Within transition-state theory on optB88-vdW//r²SCAN+rVV10, the reaction OH* + PhPO3H2 → C6H6O3P* + H2O (PhPO3H2 = phenylphosphonic acid) on amorphous SiO2 with 4.1 OH per nm² (1.45 nm² cell, gas at 10 Pa) (remark: r2SCAN+rVV10 missed its lab check on sticking probabilities; one patch of a glass that a learned potential made; the slab has a lower form) is found to have a log10(r_net / s⁻¹) per site at 150 °C, competing reactions neglected of 2.4, a log10(r_net / s⁻¹) per site at 250 °C, competing reactions neglected of 4.0, a log10(r_net / s⁻¹) per site at 350 °C, competing reactions neglected of 4.1 and a log10(r_net / s⁻¹) per site at 450 °C, competing reactions neglected of 3.4.